Relaxed structures from a DFT study of these cases:
- tetrakis(dimethylamido)hafnium adsorbed on a full inhibitor layer of (3-aminopropyl)triethoxysilane (bound by APTES → SiC7H18NO2* + C2H5O*; 1.3 per nm²) on bare W(110)
- the reaction [C7H17NO2Si]H* + Hf(NMe2)4 → [C7H17NO2Si]Hf(NMe2)3* + HNMe2 (Hf(NMe2)4 = tetrakis(dimethylamido)hafnium) at a full inhibitor layer of (3-aminopropyl)triethoxysilane (bound by APTES → SiC7H18NO2* + C2H5O*; 1.3 per nm²) on bare W(110)
- the reaction Hf(NMe2)4 → C8H23HfN4* + H* (by C-H scission; Hf(NMe2)4 = tetrakis(dimethylamido)hafnium) at a full inhibitor layer of (3-aminopropyl)triethoxysilane (bound by APTES → SiC7H18NO2* + C2H5O*; 1.3 per nm²) on bare W(110)
- the reaction Hf(NMe2)4 → Hf(NMe2)3* + NMe2* (Hf(NMe2)4 = tetrakis(dimethylamido)hafnium) at a full inhibitor layer of (3-aminopropyl)triethoxysilane (bound by APTES → SiC7H18NO2* + C2H5O*; 1.3 per nm²) on bare W(110)
- tetrakis(dimethylamido)hafnium adsorbed on a full inhibitor layer of (3-aminopropyl)triethoxysilane (bound by APTES → SiC7H18NO2* + C2H5O*; 1.3 per nm²), less one molecule per cell, on bare W(110)
- the reaction Hf(NMe2)4 → C8H23HfN4* + H* (by C-H scission; Hf(NMe2)4 = tetrakis(dimethylamido)hafnium) at a full inhibitor layer of (3-aminopropyl)triethoxysilane (bound by APTES → SiC7H18NO2* + C2H5O*; 1.3 per nm²), less one molecule per cell, on bare W(110)

They can include metastable forms and reference structures, such as a clean host or a free molecule. Learned potentials proposed many of the starting structures, and made any amorphous part.

A slab (C26H70HfN6O6Si2W84), relaxed in r2SCAN+rVV10 with the first 42 atoms held:
195
Lattice="12.9382 0 0 -5.9863 11.47 0 0 0 30" pbc="T T F"
W 3.862 0.273 6
W 11.586 0.819 6
W 6.373 1.365 6
W 1.159 1.912 6
W 8.883 2.458 6
W 3.669 3.004 6
W -1.545 3.55 6
W 6.179 4.096 6
W 0.965 4.643 6
W 8.69 5.189 6
W 3.476 5.735 6
W -1.738 6.281 6
W 5.986 6.827 6
W 0.772 7.374 6
W 8.497 7.92 6
W 3.283 8.466 6
W -1.931 9.012 6
W 5.793 9.558 6
W 0.579 10.104 6
W -4.635 10.651 6
W 3.09 11.197 6
W 0 0 8.235
W 7.724 0.546 8.235
W 2.51 1.092 8.235
W 10.235 1.639 8.235
W 5.021 2.185 8.235
W -0.193 2.731 8.235
W 7.531 3.277 8.235
W 2.317 3.823 8.235
W 10.042 4.37 8.235
W 4.828 4.916 8.235
W -0.386 5.462 8.235
W 7.338 6.008 8.235
W 2.124 6.554 8.235
W -3.09 7.101 8.235
W 4.635 7.647 8.235
W -0.579 8.193 8.235
W 7.145 8.739 8.235
W 1.931 9.285 8.235
W -3.283 9.832 8.235
W 4.441 10.378 8.235
W -0.772 10.924 8.235
W -1.539 3.554 10.445
W 3.857 0.277 10.457
W 11.571 0.826 10.466
W 6.373 1.368 10.455
W 1.16 1.915 10.479
W 8.881 2.464 10.467
W 3.675 3.018 10.485
W 6.192 4.092 10.478
W 0.966 4.627 10.488
W 8.698 5.208 10.485
W 3.47 5.73 10.466
W -1.733 6.289 10.489
W 5.995 6.843 10.475
W 0.785 7.37 10.46
W 8.496 7.93 10.499
W 3.293 8.479 10.47
W -1.933 8.998 10.482
W 5.798 9.565 10.492
W 0.57 10.089 10.462
W -4.638 10.639 10.455
W 3.084 11.192 10.461
W 12.905 0.007 12.634
W 7.73 0.543 12.612
W 2.502 1.111 12.58
W 10.211 1.633 12.572
W 7.521 3.222 12.62
W 10.063 4.405 12.645
W -0.383 5.436 12.582
W 2.127 6.572 12.611
W 4.636 7.61 12.595
W 1.9 9.269 12.604
W -0.743 10.92 12.564
W 5.055 2.193 12.709
W -0.221 2.717 12.73
W 2.304 3.838 12.741
W 4.84 4.916 12.674
W 7.393 6.03 12.671
W -3.02 7.116 12.721
W -0.577 8.206 12.718
W 7.159 8.701 12.745
W -3.285 9.901 12.68
W 4.406 10.363 12.747
O 8.324 4.51 14.083
O -1.778 7.668 14.448
H 5.244 1.346 14.634
H 2.599 1.084 14.839
Si 4.221 3.738 14.841
Si 6.301 10.586 14.857
H 10.862 1.594 15.043
N -0.225 2.574 15.01
O 7.022 9.037 15.046
N -3.076 10.024 14.952
O 4.609 10.3 14.982
O 2.484 3.805 15.08
H -0.936 5.89 15.091
H -2.691 9.078 15.078
H 0.564 1.955 15.173
H -1.188 10.837 15.189
C 4.557 1.906 15.344
H 0.056 3.491 15.335
H 1.898 10.02 15.257
H 1.024 5.199 15.39
H -4.008 10.026 15.356
C 8.219 4.427 15.521
C -1.331 6.837 15.511
C 3.388 0.962 15.615
H 8.906 2.382 15.62
H 7.162 2.561 15.636
H 6.28 7.208 15.622
H 0.588 7.773 15.707
H 3.841 8.528 15.708
C -2.175 10.958 15.661
C 11.519 2.117 15.753
H 7.337 5.008 15.804
H 8.783 7.286 15.794
C 1.932 4.853 15.896
H 9.114 4.909 15.927
H 2.618 5.708 15.909
C 8.093 3 15.998
C 3.884 9.588 15.995
H 10.978 3.005 16.089
O 4.838 4.657 16.103
H -2.196 6.562 16.128
C 6.818 8.051 16.073
H 5.22 1.946 16.219
C 2.504 10.167 16.159
C -0.286 7.559 16.33
H 2.568 11.243 16.341
H 0.791 0.239 16.504
H 2.88 1.248 16.544
C 6.684 11.422 16.541
C 8.158 7.63 16.621
H -0.679 8.507 16.707
H -2.058 10.64 16.707
C 11.812 1.174 16.915
H 6.191 8.479 16.86
H 4.446 9.68 16.932
H 1.993 9.69 16.999
H 8.1 2.976 17.091
H -4.279 8.461 17.126
H 0.021 6.952 17.186
H 10.839 0.83 17.285
H 0.911 3.54 17.291
C 1.645 4.349 17.296
H 8.044 6.812 17.335
C 5.11 4.312 17.446
H 6.624 10.685 17.353
H 6.153 3.977 17.538
H 7.051 0.668 17.58
H -0.662 1.725 17.743
H 4.481 3.473 17.779
H 2.549 3.97 17.772
H 1.254 5.159 17.916
H 5.546 6.333 18.028
H 9.66 4.214 18.312
C 4.896 5.514 18.342
H 3.863 5.864 18.288
H 5.943 1.741 18.425
C 6.474 0.782 18.506
H -0.278 11.459 18.521
H 2.794 10.862 19.036
H 9.765 2.616 19.068
C 9.627 3.68 19.275
H 8.069 5.879 19.26
H 5.132 5.255 19.377
N 7.307 0.761 19.692
H 4.12 1.872 19.822
H 1.406 10.126 19.847
C 2.067 11.006 19.848
H 10.492 4.027 19.862
N 8.383 3.911 19.977
H 3.423 3.476 20.11
C 8.16 5.323 20.205
C 3.982 2.649 20.578
Hf 7.178 2.467 20.77
H 7.237 5.491 20.766
H 8.986 5.779 20.771
H 2.613 11.02 20.794
N 5.252 3.093 21.105
H 3.338 2.234 21.368
H 4.607 5.018 21.737
C 5.068 4.099 22.134
H 9.827 3.154 22.393
N 8.041 2.079 22.564
H 6.026 4.378 22.586
H 4.421 3.735 22.946
H 6.349 0.932 23.062
C 9.303 2.521 23.111
H 9.958 1.673 23.359
C 7.295 1.264 23.503
H 7.855 0.364 23.795
H 9.164 3.1 24.036
H 7.053 1.815 24.425

A slab (C26H70HfN6O6Si2W84), relaxed in r2SCAN+rVV10 with the first 42 atoms held:
195
Lattice="12.9382 0 0 -5.9863 11.47 0 0 0 30" pbc="T T F"
W 3.862 0.273 6
W 11.586 0.819 6
W 6.373 1.365 6
W 1.159 1.912 6
W 8.883 2.458 6
W 3.669 3.004 6
W -1.545 3.55 6
W 6.179 4.096 6
W 0.965 4.643 6
W 8.69 5.189 6
W 3.476 5.735 6
W -1.738 6.281 6
W 5.986 6.827 6
W 0.772 7.374 6
W 8.497 7.92 6
W 3.283 8.466 6
W -1.931 9.012 6
W 5.793 9.558 6
W 0.579 10.104 6
W -4.635 10.651 6
W 3.09 11.197 6
W 0 0 8.235
W 7.724 0.546 8.235
W 2.51 1.092 8.235
W 10.235 1.639 8.235
W 5.021 2.185 8.235
W -0.193 2.731 8.235
W 7.531 3.277 8.235
W 2.317 3.823 8.235
W 10.042 4.37 8.235
W 4.828 4.916 8.235
W -0.386 5.462 8.235
W 7.338 6.008 8.235
W 2.124 6.554 8.235
W -3.09 7.101 8.235
W 4.635 7.647 8.235
W -0.579 8.193 8.235
W 7.145 8.739 8.235
W 1.931 9.285 8.235
W -3.283 9.832 8.235
W 4.441 10.378 8.235
W -0.772 10.924 8.235
W -1.541 3.555 10.442
W 3.857 0.276 10.458
W 11.569 0.826 10.466
W 6.373 1.367 10.458
W 1.159 1.915 10.478
W 8.881 2.463 10.471
W 3.675 3.018 10.483
W 6.193 4.092 10.479
W 0.965 4.628 10.486
W 8.697 5.207 10.486
W 3.471 5.732 10.461
W -1.734 6.289 10.49
W 5.994 6.843 10.475
W 0.782 7.371 10.459
W 8.496 7.93 10.499
W 3.294 8.48 10.469
W -1.932 8.997 10.485
W 5.799 9.566 10.489
W 0.571 10.089 10.466
W -4.636 10.639 10.454
W 3.082 11.194 10.463
W 12.903 -0.001 12.632
W 7.731 0.542 12.624
W 2.502 1.11 12.577
W 10.214 1.629 12.578
W 7.522 3.222 12.627
W 10.062 4.4 12.647
W -0.383 5.433 12.583
W 2.125 6.576 12.604
W 4.64 7.606 12.59
W 1.895 9.27 12.605
W -0.741 10.916 12.57
W 5.055 2.193 12.711
W -0.214 2.722 12.72
W 2.308 3.841 12.73
W 4.842 4.914 12.67
W 7.392 6.03 12.672
W -3.026 7.114 12.72
W -0.579 8.204 12.725
W 7.16 8.704 12.741
W -3.283 9.903 12.686
W 4.409 10.361 12.749
O 8.316 4.531 14.082
O -1.802 7.653 14.44
H 5.206 1.329 14.623
H 2.572 1.075 14.816
Si 4.222 3.739 14.837
H 0.495 1.646 14.949
O 4.603 10.153 14.95
Si 6.272 10.593 14.86
N -0.102 2.472 14.976
N -3.097 10.014 14.959
O 2.487 3.868 15.096
H -0.947 5.883 15.102
H -2.696 9.074 15.081
O 7.022 9.056 15.057
H 10.907 1.721 15.153
C 4.525 1.898 15.334
H 1.145 5.403 15.291
H -4.036 9.988 15.348
H -1.221 10.83 15.258
H 0.471 3.21 15.369
H 2.478 8.634 15.363
C 8.185 4.501 15.521
C -1.424 6.795 15.509
C 3.349 0.965 15.606
H 6.314 7.197 15.571
H 2.904 11.096 15.585
H 9.017 2.521 15.727
H 7.261 2.567 15.681
C -2.224 10.959 15.69
C 11.656 2.193 15.805
H 7.26 5.032 15.765
C 1.992 4.996 15.853
H 9.039 5.057 15.922
H 2.76 5.775 15.884
H 0.41 7.819 15.923
H -2.333 6.46 16.025
C 3.612 10.351 15.969
C 8.146 3.09 16.052
H 11.23 3.148 16.127
O 4.883 4.62 16.104
C 6.693 8.093 16.074
H 5.194 1.929 16.205
H 8.721 7.442 16.238
C 2.91 9.053 16.279
H 2.823 1.275 16.518
C -0.501 7.53 16.452
H 0.762 0.052 16.582
C 6.623 11.399 16.574
H 3.599 8.312 16.695
H 5.885 8.494 16.696
H -2.152 10.657 16.744
H -0.98 8.437 16.831
C 7.927 7.806 16.894
H 4.107 10.753 16.858
C 11.946 1.263 16.976
H 2.104 9.228 16.996
H 8.118 3.106 17.146
H 0.67 3.964 17.248
C 1.58 4.569 17.251
H -0.241 6.9 17.305
H 7.679 0.35 17.385
H 8.279 8.706 17.406
H 6.424 10.654 17.357
H 10.989 1.067 17.468
C 5.032 4.238 17.458
H 6.047 3.848 17.619
H 7.723 7.042 17.647
H -0.373 1.779 17.721
H 4.339 3.428 17.722
H 2.366 3.988 17.734
H 1.386 5.451 17.866
H 6.457 1.441 18.034
H 0.146 11.174 17.97
H 5.529 6.223 18.119
C 6.916 0.451 18.17
H 3.807 5.847 18.221
H 10.083 3.304 18.314
C 4.809 5.437 18.356
H 8.39 5.109 18.458
H 2.948 10.329 19.074
C 9.895 3.095 19.379
H 4.935 5.153 19.403
N 7.464 0.32 19.506
H 4.378 1.405 19.466
H 10.067 2.024 19.535
C 8.299 4.866 19.529
H 1.377 9.681 19.561
C 2.087 10.504 19.739
N 8.552 3.466 19.776
H 7.291 5.142 19.847
H 3.545 2.914 19.883
H 10.657 3.642 19.956
H 9.013 5.511 20.064
C 4.182 2.108 20.279
Hf 7.358 2.026 20.598
N 5.419 2.624 20.819
H 2.438 10.434 20.77
H 3.591 1.581 21.044
H 4.626 4.457 21.542
C 5.181 3.573 21.89
H 10.033 2.483 22.246
H 6.128 3.931 22.314
N 8.145 1.589 22.417
H 4.602 3.128 22.714
H 6.341 0.635 22.933
C 9.432 1.937 22.975
H 9.997 1.042 23.279
C 7.317 0.875 23.369
H 1.794 11.398 23.682
H 9.33 2.572 23.868
H 7.136 1.467 24.279

A slab (C18H46N2O6Si2W84), relaxed in r2SCAN+rVV10 with the first 42 atoms held:
158
Lattice="12.9382 0 0 -5.9863 11.47 0 0 0 27.5" pbc="T T F"
W 3.862 0.273 6
W 11.586 0.819 6
W 6.373 1.365 6
W 1.159 1.912 6
W 8.883 2.458 6
W 3.669 3.004 6
W -1.545 3.55 6
W 6.179 4.096 6
W 0.965 4.643 6
W 8.69 5.189 6
W 3.476 5.735 6
W -1.738 6.281 6
W 5.986 6.827 6
W 0.772 7.374 6
W 8.497 7.92 6
W 3.283 8.466 6
W -1.931 9.012 6
W 5.793 9.558 6
W 0.579 10.104 6
W -4.635 10.651 6
W 3.09 11.197 6
W 0 0 8.235
W 7.724 0.546 8.235
W 2.51 1.092 8.235
W 10.235 1.639 8.235
W 5.021 2.185 8.235
W -0.193 2.731 8.235
W 7.531 3.277 8.235
W 2.317 3.823 8.235
W 10.042 4.37 8.235
W 4.828 4.916 8.235
W -0.386 5.462 8.235
W 7.338 6.008 8.235
W 2.124 6.554 8.235
W -3.09 7.101 8.235
W 4.635 7.647 8.235
W -0.579 8.193 8.235
W 7.145 8.739 8.235
W 1.931 9.285 8.235
W -3.283 9.832 8.235
W 4.441 10.378 8.235
W -0.772 10.924 8.235
W -1.541 3.555 10.442
W 3.857 0.275 10.456
W 11.569 0.826 10.467
W 6.373 1.367 10.457
W 1.159 1.915 10.477
W 8.881 2.463 10.47
W 3.676 3.017 10.482
W 6.192 4.092 10.479
W 0.966 4.627 10.486
W 8.697 5.207 10.485
W 3.471 5.732 10.462
W -1.733 6.288 10.49
W 5.994 6.844 10.475
W 0.784 7.371 10.46
W 8.495 7.929 10.498
W 3.294 8.48 10.47
W -1.932 8.996 10.485
W 5.798 9.566 10.491
W 0.572 10.089 10.466
W -4.637 10.638 10.453
W 3.083 11.193 10.464
W 7.731 0.542 12.624
W 2.504 1.108 12.575
W 10.217 1.633 12.578
W 7.521 3.22 12.626
W 10.062 4.399 12.648
W -0.383 5.432 12.582
W 2.126 6.576 12.605
W 4.639 7.608 12.591
W 1.896 9.27 12.607
W -0.742 10.915 12.568
W 6.918 11.468 12.633
W 5.055 2.191 12.709
W -0.211 2.722 12.723
W 2.311 3.839 12.727
W 4.843 4.913 12.672
W 7.391 6.03 12.671
W -3.026 7.114 12.718
W -0.579 8.203 12.724
W 7.157 8.705 12.744
W -3.285 9.899 12.682
W 4.406 10.363 12.754
O 8.312 4.525 14.081
O -1.801 7.652 14.438
H 5.205 1.329 14.621
H 2.574 1.071 14.804
Si 4.226 3.738 14.84
H 0.503 1.622 14.924
Si 6.276 10.6 14.865
N -0.068 2.466 14.977
N -3.097 10.009 14.954
O 4.601 10.19 14.963
O 2.491 3.882 15.092
H -0.954 5.879 15.103
H -2.695 9.069 15.076
O 7.01 9.053 15.058
H 10.941 1.735 15.206
H -1.222 10.83 15.233
C 4.525 1.895 15.334
H 1.164 5.433 15.262
H -4.034 9.983 15.348
H 0.541 3.177 15.366
H 2.362 8.813 15.383
C 8.199 4.498 15.521
C -1.421 6.797 15.508
C 3.348 0.961 15.597
H 6.267 7.204 15.566
H 2.957 11.226 15.615
H 9.075 2.538 15.674
C -2.22 10.956 15.676
C 11.709 2.203 15.836
H 7.319 2.544 15.759
C 2.011 5.031 15.828
H 7.261 5.002 15.774
H 2.789 5.802 15.837
H 9.04 5.08 15.907
H 0.43 7.795 15.912
H -2.329 6.472 16.032
C 3.625 10.44 15.987
C 8.218 3.087 16.06
O 4.875 4.607 16.124
H 8.705 7.405 16.135
C 6.686 8.083 16.069
H 5.192 1.919 16.207
H -1.637 3.162 16.169
C 2.854 9.18 16.291
C -0.488 7.53 16.441
H 2.816 1.265 16.507
H 0.799 0.015 16.578
C 6.657 11.392 16.581
H 3.512 8.389 16.659
H 5.911 8.495 16.725
H -2.134 10.654 16.729
C 7.943 7.75 16.837
H -0.952 8.45 16.804
H 4.147 10.804 16.876
C 12.027 1.276 17.002
H 2.087 9.387 17.043
H 8.274 3.113 17.153
H 0.681 4.049 17.245
C 1.602 4.637 17.234
H -0.243 6.908 17.305
H 8.326 8.627 17.366
H 6.447 10.647 17.36
H 11.091 1.107 17.542
C 5.044 4.199 17.468
H 6.041 3.756 17.592
H 7.763 6.959 17.569
H -0.243 1.783 17.709
H 4.319 3.421 17.745
H 2.38 4.05 17.722
H 1.429 5.532 17.835
H 5.634 6.163 18.108
H 3.909 5.844 18.283
C 4.901 5.402 18.379
H 5.06 5.121 19.423

A slab (C26H70HfN6O6Si2W84), relaxed in r2SCAN+rVV10 with the first 42 atoms held:
195
Lattice="12.9382 0 0 -5.9863 11.47 0 0 0 30" pbc="T T F"
W 3.862 0.273 6
W 11.586 0.819 6
W 6.373 1.365 6
W 1.159 1.912 6
W 8.883 2.458 6
W 3.669 3.004 6
W -1.545 3.55 6
W 6.179 4.096 6
W 0.965 4.643 6
W 8.69 5.189 6
W 3.476 5.735 6
W -1.738 6.281 6
W 5.986 6.827 6
W 0.772 7.374 6
W 8.497 7.92 6
W 3.283 8.466 6
W -1.931 9.012 6
W 5.793 9.558 6
W 0.579 10.104 6
W -4.635 10.651 6
W 3.09 11.197 6
W 0 0 8.235
W 7.724 0.546 8.235
W 2.51 1.092 8.235
W 10.235 1.639 8.235
W 5.021 2.185 8.235
W -0.193 2.731 8.235
W 7.531 3.277 8.235
W 2.317 3.823 8.235
W 10.042 4.37 8.235
W 4.828 4.916 8.235
W -0.386 5.462 8.235
W 7.338 6.008 8.235
W 2.124 6.554 8.235
W -3.09 7.101 8.235
W 4.635 7.647 8.235
W -0.579 8.193 8.235
W 7.145 8.739 8.235
W 1.931 9.285 8.235
W -3.283 9.832 8.235
W 4.441 10.378 8.235
W -0.772 10.924 8.235
W -1.536 3.556 10.447
W 3.863 0.268 10.466
W 11.575 0.831 10.462
W 6.377 1.369 10.466
W 1.163 1.911 10.478
W 8.881 2.474 10.468
W 3.679 3.01 10.484
W 6.191 4.093 10.477
W 0.964 4.623 10.484
W 8.7 5.22 10.496
W 3.466 5.728 10.467
W -1.743 6.274 10.481
W 5.987 6.845 10.463
W 0.777 7.365 10.46
W 8.495 7.93 10.503
W 3.289 8.481 10.47
W -1.944 8.982 10.481
W 5.797 9.57 10.488
W 0.576 10.104 10.456
W -4.63 10.633 10.458
W 3.081 11.199 10.465
W 7.742 0.56 12.628
W 2.514 1.086 12.573
W 10.218 1.656 12.574
W 7.526 3.248 12.634
W 10.057 4.393 12.643
W -0.398 5.449 12.609
W 7.34 6.046 12.646
W 2.113 6.557 12.623
W 4.65 7.621 12.598
W -0.539 8.155 12.598
W 1.919 9.294 12.631
W -0.711 10.897 12.576
W 6.938 11.464 12.629
W 5.06 2.188 12.716
W -0.196 2.737 12.722
W 2.309 3.833 12.731
W 4.835 4.898 12.684
W 7.132 8.716 12.74
W -3.268 9.851 12.704
W 4.405 10.413 12.727
W -3.003 7.135 12.895
H 2.948 7.91 13.698
O 8.288 4.651 14.056
H 5.179 1.272 14.581
H 2.554 1.058 14.794
H 0.414 1.472 14.829
Si 4.203 3.706 14.844
O -2.847 7.121 14.878
O 4.569 10.288 14.915
Si 6.258 10.605 14.855
N -0.026 2.387 14.966
N -3.17 9.99 14.981
O 2.455 3.791 15.064
O 6.934 9.033 15.057
H 10.937 1.871 15.219
H -2.915 9.02 15.202
H 7.985 0.052 15.285
C 4.522 1.853 15.309
H 1.024 5.232 15.332
H -1.404 5.71 15.288
H -4.129 10.082 15.304
H -1.279 10.774 15.266
H 0.702 2.977 15.356
H -0.877 7.385 15.426
C 8.038 4.756 15.477
H 6.295 7.137 15.5
C 3.327 0.94 15.586
H 6.981 5.013 15.591
C -1.725 6.71 15.635
C -2.278 10.927 15.695
H 8.657 5.583 15.824
H 2.988 9.358 15.784
C 11.759 2.23 15.851
H 7.68 2.668 15.868
H 9.376 3.152 15.936
C 1.913 4.867 15.862
H 2.638 5.684 15.886
H 9.368 0.916 15.956
C 6.496 8.069 16.036
H 0.579 9.622 15.993
C 3.606 10.242 15.971
C 8.755 0.026 16.066
H 5.212 1.855 16.165
H -1.474 3.22 16.213
C 8.363 3.465 16.178
O 4.751 4.554 16.195
H 1.411 7.407 16.439
H 2.8 1.271 16.491
H 5.546 8.4 16.471
H 8.508 7.644 16.573
C 6.614 11.37 16.589
H -5.229 11.452 16.627
H -2.224 10.646 16.756
H 4.153 10.075 16.904
H 8.264 0.065 17.043
C 11.982 1.251 17.002
C -2.005 6.674 17.128
C 7.576 7.896 17.077
H -0.63 8.999 17.131
C 0.296 9.576 17.057
H 8.288 3.603 17.261
H 0.734 3.678 17.253
C 1.564 4.388 17.258
H -2.762 5.927 17.38
C 1.791 7.789 17.381
H 0.098 10.595 17.396
H 6.367 10.619 17.351
H 11.006 1.077 17.467
H 6.062 3.688 17.524
C 5.031 4.063 17.489
H -2.355 7.642 17.496
H 4.381 3.214 17.747
H 2.415 3.905 17.738
H -1.082 6.423 17.659
H 7.727 8.81 17.659
H -0.335 1.718 17.776
H 7.329 7.086 17.768
H 1.262 5.244 17.867
H 2.628 7.307 17.87
N 1.347 8.96 17.853
H 5.469 6.035 18.217
H 6.72 1.535 18.259
C 4.863 5.174 18.505
H 3.823 5.497 18.562
H 9.172 1.821 18.803
H 4.463 10.201 18.994
H 5.15 8.575 19.1
H 5.785 0.391 19.241
C 6.64 1.079 19.258
H 5.178 4.841 19.498
N 7.86 0.391 19.642
C 4.679 9.377 19.689
Hf 1.78 9.834 19.72
C 8.97 1.311 19.756
H 6.39 1.881 19.969
H 9.88 0.787 20.058
H 0.439 7.326 20.108
N 3.467 8.927 20.348
H -1.234 7.814 20.393
H 5.425 9.752 20.405
H 8.769 2.089 20.506
H 4.168 6.983 20.777
C -0.21 7.893 20.786
N 0.224 9.275 20.885
C 3.711 7.848 21.278
H -1.668 10.073 21.395
H 2.775 7.523 21.734
C -0.626 10.06 21.75
H -0.188 7.391 21.764
H -0.273 11.092 21.798
H 4.391 8.157 22.084
H -0.637 9.661 22.774

A slab (C26H70HfN6O6Si2W84), relaxed in r2SCAN+rVV10 with the first 42 atoms held:
195
Lattice="12.9382 0 0 -5.9863 11.47 0 0 0 30" pbc="T T F"
W 3.862 0.273 6
W 11.586 0.819 6
W 6.373 1.365 6
W 1.159 1.912 6
W 8.883 2.458 6
W 3.669 3.004 6
W -1.545 3.55 6
W 6.179 4.096 6
W 0.965 4.643 6
W 8.69 5.189 6
W 3.476 5.735 6
W -1.738 6.281 6
W 5.986 6.827 6
W 0.772 7.374 6
W 8.497 7.92 6
W 3.283 8.466 6
W -1.931 9.012 6
W 5.793 9.558 6
W 0.579 10.104 6
W -4.635 10.651 6
W 3.09 11.197 6
W 0 0 8.235
W 7.724 0.546 8.235
W 2.51 1.092 8.235
W 10.235 1.639 8.235
W 5.021 2.185 8.235
W -0.193 2.731 8.235
W 7.531 3.277 8.235
W 2.317 3.823 8.235
W 10.042 4.37 8.235
W 4.828 4.916 8.235
W -0.386 5.462 8.235
W 7.338 6.008 8.235
W 2.124 6.554 8.235
W -3.09 7.101 8.235
W 4.635 7.647 8.235
W -0.579 8.193 8.235
W 7.145 8.739 8.235
W 1.931 9.285 8.235
W -3.283 9.832 8.235
W 4.441 10.378 8.235
W -0.772 10.924 8.235
W 3.861 0.267 10.464
W 11.573 0.829 10.465
W 6.373 1.367 10.46
W 1.165 1.911 10.475
W 8.879 2.471 10.466
W 3.679 3.014 10.487
W -1.538 3.552 10.451
W 6.186 4.092 10.477
W 0.962 4.619 10.486
W 8.7 5.22 10.495
W 3.466 5.729 10.469
W -1.741 6.273 10.479
W 5.987 6.843 10.473
W 0.778 7.364 10.461
W 8.499 7.93 10.499
W 3.294 8.484 10.473
W -1.94 8.98 10.48
W 5.798 9.57 10.488
W 0.58 10.1 10.456
W -4.629 10.633 10.454
W 3.084 11.199 10.463
W 12.931 0.006 12.624
W 7.739 0.558 12.619
W 2.507 1.082 12.578
W 10.21 1.646 12.576
W 7.514 3.244 12.62
W 10.051 4.388 12.642
W -0.406 5.454 12.606
W 7.352 6.04 12.646
W 2.105 6.569 12.623
W 4.638 7.64 12.605
W -0.532 8.156 12.601
W 1.936 9.291 12.614
W -0.716 10.895 12.573
W 5.053 2.19 12.714
W -0.217 2.717 12.732
W 2.281 3.802 12.724
W 4.823 4.899 12.723
W 7.14 8.714 12.73
W -3.256 9.843 12.699
W 4.405 10.372 12.749
W -3.01 7.131 12.889
H 3.878 6.307 13.741
O 8.272 4.597 14.079
H 5.224 1.266 14.526
H 2.614 0.982 14.834
Si 4.212 3.69 14.87
O -3.019 7.087 14.868
Si 6.365 10.595 14.858
N -0.175 2.608 14.996
O 7.047 9.016 15.023
N -3.08 9.953 14.978
O 4.676 10.373 14.974
H 10.928 1.602 15.121
O 2.465 3.783 15.067
H -1.164 10.748 15.103
H 0.655 2.05 15.175
H -2.848 8.974 15.185
C 4.572 1.833 15.278
H 0.058 3.555 15.27
H 1.044 5.239 15.317
H -1.074 6.707 15.409
H -4.016 10.076 15.355
H 2.07 10.998 15.43
C 7.991 4.538 15.498
H 7.297 7.071 15.459
C 3.426 0.875 15.588
H 6.954 4.86 15.629
H -2.181 5.362 15.62
C -2.125 10.873 15.629
H 7.41 2.467 15.686
H 9.14 2.738 15.678
C -2.097 6.457 15.73
H 5.656 7.645 15.738
C 11.617 2.13 15.795
H 3.454 8.976 15.818
C 1.919 4.857 15.861
H 2.638 5.683 15.895
C 6.715 7.898 15.867
C 8.195 3.142 16.035
H 8.654 5.259 15.975
H 1.513 8.436 16.015
H 5.295 1.838 16.105
C 3.848 9.966 16.069
H 11.087 3.009 16.168
O 4.747 4.484 16.264
C 2.735 10.962 16.301
H 0.93 0.243 16.428
H 9.118 0.493 16.471
H 2.937 1.161 16.528
C 6.825 11.437 16.521
H 0.472 7.193 16.694
H -0.05 8.89 16.706
H -1.943 10.561 16.667
C 0.806 8.225 16.826
C 11.997 1.203 16.939
H 4.483 9.867 16.957
H 8.203 3.156 17.13
C -2.329 6.862 17.174
H 2.146 10.668 17.176
H 0.738 3.678 17.255
C 1.56 4.396 17.259
H -2.214 7.943 17.304
C 7.081 8.122 17.319
H 6.799 10.713 17.34
H 11.061 0.875 17.401
H 8.069 8.58 17.402
H 5.98 3.436 17.543
C 4.983 3.896 17.531
H -3.333 6.588 17.507
H 3.116 7.289 17.537
H -0.402 1.762 17.713
H 4.265 3.088 17.732
H 2.411 3.924 17.749
H -1.603 6.364 17.823
H 7.123 7.153 17.823
H 1.265 5.257 17.866
H 6.355 8.738 17.854
H 4.454 0.743 18.099
N 1.403 8.391 18.141
H 5.585 5.765 18.406
C 2.566 7.74 18.356
C 4.896 4.946 18.617
H 3.889 5.362 18.681
H -2.929 10.246 18.685
H 6.078 0.878 18.776
C 5.061 0.532 18.988
H 3.884 10.296 19.18
N -0.937 10.587 19.314
H 9.758 0.586 19.368
H 2.985 7.717 19.357
H 5.156 4.513 19.586
C -2.281 10.11 19.565
Hf 0.801 9.616 19.728
H 4.658 1.147 19.809
H -2.278 9.045 19.811
H -0.543 7.039 19.91
C 3.602 11.093 19.873
N 2.222 10.945 20.277
H -2.756 10.648 20.4
H 4.284 11.05 20.734
H 7.881 1.515 20.761
C -0.268 7.094 20.969
C 7.787 0.511 21.201
H 0.323 6.196 21.198
N 0.476 8.308 21.242
H 6.734 0.378 21.482
H -1.196 7.04 21.557
H 8.378 0.496 22.127
C 0.888 8.393 22.625
H 1.459 9.307 22.8
H 1.524 7.541 22.91
H 0.025 8.394 23.308
